Computed values

Calculations on a neutral missing silver atom in GaAgAu₂Sc₄ [R3̄m, No. 166] (simulation box of 32 atoms) with r2SCAN+D3(BJ)-ATM+SOC yield a D(E) averaged from about 0.4 eV below to about 0.4 eV above EF of 0.765 states/eV per atom. With r2SCAN+SOC, we obtain for In₂RhIr [P4/mmm, No. 123] a D(E) averaged from about 0.4 eV below to about 0.4 eV above EF of 0.411 states/eV per atom. With r2SCAN+SOC, we obtain for a neutral missing copper atom (site 3 of 5) in Cu₉Ag [Cmmm, No. 65] (simulation box of 50 atoms) a D(E) averaged from about 0.4 eV below to about 0.4 eV above EF of 0.274 states/eV per atom. With HSEsol, we obtain for neutral antisite carbon on the nitrogen sublattice (site 2 of 3) in V₂Ti₄C₃N₃ [P3m1, No. 156] (simulation box of 48 atoms) (remark: doubtful: the cells may differ in a second way, such as a distortion that only some of them made, so their differences needn't come from the stated change) a D(E) averaged from about 0.4 eV below to about 0.4 eV above EF of 0.315 states/eV per atom. Calculations on Pb substituting for Sb (4-fold site) in BaPdZnSb2 [Cmme] (1 in 12) with DFT-HSE06 yield a D(E) averaged from about 0.4 eV below to about 0.4 eV above EF of 0.219 states/eV per atom. With DFT-HSE06, we obtain for zirconium incorporated on the hafnium sublattice in Ti₃NbHfC₅ [I4mm, No. 107] (1 of 5 replaced) a D(E) averaged from about 0.4 eV below to about 0.4 eV above EF of 0.163 states/eV per atom. With DFT-PBEsol, we obtain for IrRu₅Ti₈ [P1, No. 1] (remark: doubtful: the average over energy may be far from the value at the Fermi level itself, and can even change the other way) a D(E) averaged from about 0.4 eV below to about 0.4 eV above EF of 0.654 states/eV per atom. With HISS, we obtain for titanium incorporated on the vanadium sublattice in Ru₂VSi [P4/mmm, No. 123] (1 of 8 replaced) (remark: doubtful) a D(E) averaged from about 0.4 eV below to about 0.4 eV above EF of 0.071 states/eV per atom, a spin polarization near the Fermi level of 84.72 % and a net spin magnetisation per cell of 7.04 μB. With DFT (LDA), we obtain for bromine incorporated on the sulfur sublattice (site 3 of 7) in W₃TaS₇Te [P1, No. 1] (1 of 14 replaced) a D(E) averaged from about 0.4 eV below to about 0.4 eV above EF of 0.197 states/eV per atom. With rVV10, we obtain for scandium incorporated on the indium sublattice in Bi2Te3-type In₂Te₃ (1 of 14 replaced) a D(E) averaged from about 0.4 eV below to about 0.4 eV above EF of 0.395 states/eV per atom. With HISS, we obtain for Se substituting for Sb (8-fold site) in BaSnZnSb2 [Cc] (1 in 12) a D(E) averaged from about 0.4 eV below to about 0.4 eV above EF of 0.131 states/eV per atom. With HSE03, we obtain for palladium incorporated on the copper sublattice (next to 8 Al, 5 Cu and 1 Ir) in Al₈Cu₃Co₄Ir [Pmm2, No. 25] (1 of 6 replaced) a D(E) averaged from about 0.4 eV below to about 0.4 eV above EF of 0.236 states/eV per atom, a spin polarization near the Fermi level of 1.77 %, a net spin magnetisation per cell of 6.627 μB and a largest local magnetic moment (spin contribution) of 1.285 μB.